Simulation summary

RhGa2Sn in Cmcm by DFT (r2SCAN) → stiffness matrix element C44 40.4 GPa, stiffness matrix element C55 64.1 GPa, stiffness matrix element C66 26.3 GPa
RbKCrS3 in #15 by r2SCAN+rVV10 → mean Bader effective charge QB of Rb 0.82 e, mean Bader effective charge QB of K 0.81 e, mean Bader effective charge QB of Cr 1.43 e, mean Bader effective charge QB of S -1.02 e
Sr2Ga2F10·H2O in #64 by DFT (r2SCAN) → electron mass parallel to the a-axis 0.53 m0, me* along c 0.62 m0, electron m* (∥ b) 0.66 m0
Ti6NiAs2 in #189 by DFT (r2SCAN) (remark: metallic, and in good metals electrons carry most of the heat) → electronic contribution to the thermal conductivity at 300 K (Wiedemann–Franz law) 12 W/(m·K), bulk/shear modulus ratio 1.74, speed of sound (longitudinal) 6.69 km/s, transverse wave speed cT 3.81 km/s, vm 4.24 km/s, θD 505 K, minimum phonon thermal conductivity 1.3 W/(m·K)
CdFeSn(PO4)3 in #161, Mössbauer hyperfine parameters of 119Sn by DFT (r2SCAN) → δIS (Sn, rel. to CaSnO3 or SnO2) -0.29 mm/s, Mössbauer quadrupole splitting of tin -0.05 mm/s, electric field gradient Vzz at Sn 0.60 ×10²¹ V/m², Sn quadrupolar asymmetry parameter ηQ 0.00
MoAlB MAB phase by DFT (r2SCAN) → stiffness matrix element C11 371 GPa, stiffness matrix element C12 149 GPa, stiffness matrix element C13 161 GPa, stiffness matrix element C22 358 GPa, stiffness matrix element C23 133 GPa, stiffness matrix element C33 417 GPa
MnPt8Zn2 in #12 by DFT (r2SCAN) → magnitude of ms(Mn) with SOC 4.04 μB
Ca2Ir2ZnIn3 in #8 by DFT (r2SCAN) → number of electrons in occupied 5p states per In atom 2.4, occupied In 5p band centre relative to EF -2.91 eV
Sr2Mn2CmO7 in #107 by r2SCAN+U → cell volume per atom 12 Å³/atom
Ti2Pt2Ag in P4/mbm by DFT (r2SCAN) → number of electrons in occupied 3d states per Ti atom 2.9, occupied Ti 3d band centre relative to EF -2.35 eV, number of electrons in occupied 5d states per Pt atom 8.9, occupied Pt 5d band centre relative to EF -4.28 eV, number of electrons in occupied 4d states per Ag atom 9.8, occupied Ag 4d band centre relative to EF -4.75 eV
Cs3KZn2Br8 in P-3m1 by hybrid DFT (HSE06) → theoretical minimum direct band gap 5.14 eV, theoretical Eg (with SOC) 4.97 eV, theoretical smallest direct gap including spin–orbit coupling (SOC) 4.97 eV
BaTi6O12 in #12 by r2SCAN+U → magnetization 0.10 T
PrRhSn in #189 by DFT (r2SCAN) → Pr 5d PDOS at EF (states/eV/Pr atom) 0.84, Rh 4d PDOS at EF (states/eV/Rh atom) 0.62, Sn 5s PDOS at EF (states/eV/Sn atom) 0.023, Sn 5p PDOS at EF (states/eV/Sn atom) 0.72
Mo2Rh3Pt3 in #187 by DFT (r2SCAN) → reflectivity for light of wavelength 450 nm 71 %, reflectivity for light of wavelength 550 nm 64 %, reflectivity for light of wavelength 633 nm 64 %, reflectivity for light of wavelength 650 nm 64 %
kieserite (MgSO4·H2O) by DFT (r2SCAN) → bulk/shear modulus ratio 1.76, speed of sound (longitudinal) 6.28 km/s, transverse wave speed cT 3.57 km/s, vm 3.97 km/s, θD 551 K, minimum phonon thermal conductivity 1.6 W/(m·K)
AgNb4S8 in R3m by r2SCAN+rVV10 → cell volume per atom 19 Å³/atom
Rb2KMnH6 in #225 by DFT (r2SCAN) → number of electrons in occupied 1s states per H atom 1.4, normalized first moment of the occupied H 1s projected density of states about the VBM -3.89 eV
La2CoScO6 in #225 by r2SCAN+U → energy separation ΔE to the next valence band 0.00 eV
Rb3CaCu2F9 in #5 by r2SCAN+U → Cu quadrupolar coupling constant CQ (absolute value) 128 MHz, highest nuclear quadrupole resonance frequency of copper 67.3 MHz
C30H26N8NiO4S6 in P-1 by r2SCAN+rVV10 → mean Bader atomic volume of nickel 13.2 Å³, mean Bader atomic volume of carbon 9.9 Å³, mean Bader atomic volume of oxygen 16.4 Å³, mean Bader atomic volume of nitrogen 12.7 Å³, mean Bader atomic volume of hydrogen 5.9 Å³, mean Bader atomic volume of sulfur 25.9 Å³
MoTe2 (molybdenum ditelluride) in #12 by hybrid DFT (HSE06) → theoretical band-gap energy 0.0 eV; vs experimental value: MoTe2 (2H, P63/mmc): band gap 1.0 eV
BaAuZn2P in #107 by DFT (r2SCAN) → L* value 71, CIE 1976 a* coordinate 1, b* value -2, CIELAB chroma C* 2
KRhP4O12 in #12 by DFT (r2SCAN) → cell volume per atom 15 Å³/atom
Rb3Y2ScSe6 in #12 by r2SCAN+rVV10 → mean Bader atomic volume of rubidium 27.8 Å³, mean Bader atomic volume of yttrium 15.3 Å³, mean Bader atomic volume of scandium 11.2 Å³, mean Bader atomic volume of selenium 37.5 Å³
K2PtPu3O12 in #1 by hybrid DFT (HSE06) → theoretical minimum direct band gap 2.12 eV
Hf2NiSi2 in P4/mbm by hybrid DFT (HSE06) → theoretical band-gap energy 0.0 eV
GaPSe4 in #20 by r2SCAN+rVV10 → hull distance 51 meV/atom, energy of cohesion 3.19 eV per atom, ρ_calc 4.51 g cm⁻³
MgTi2Si4O12 in #1 by r2SCAN+U → hull distance 27 meV/atom, ρ_calc 3.28 g cm⁻³
C15H13FN2S in P-1 by r2SCAN+rVV10 → enthalpy of formation -0.1 eV per atom
ScIn2VO6 in #146 by r2SCAN+U → number of electrons in occupied 3d states per V atom 3.1, normalized first moment of the occupied V 3d projected density of states about the VBM -2.09 eV, number of electrons in occupied 2p states per O atom 5.0, normalized first moment of the occupied O 2p projected density of states about the VBM -3.76 eV
ordered KIn0.5Ga1.5I3 in #12 by r2SCAN+rVV10 → nearest-neighbour bond length d(Ga–I) 3.27 Å, nearest-neighbour bond length d(K–I) 3.44 Å, nearest-neighbour bond length d(In–I) 3.45 Å
Ba3Ni2Ga9 in #71 by DFT (r2SCAN) → volume-specific absorption cross-section σ_abs/V of a small sphere in H₂O (400–700 nm) 16 μm²/μm³, volume-specific absorption cross-section σ_abs/V of a small sphere in H₂O (700–1350 nm) 5.0 μm²/μm³